formula, space group, system, method, magnetization M [μB/atom]
SrCeI4, C2/c, "(100) surface, 4.2 Å film", r²SCAN, 0.3